r²SCAN+rVV10 predicts that rhombohedral caesium germanium chloride has a root-mean-square displacement of Cs along one axis at 0 K of 0.058 angstrom, a root-mean-square displacement of Ge along one axis at 0 K of 0.049 angstrom and a root-mean-square displacement of Cl along one axis at 0 K of 0.075 angstrom.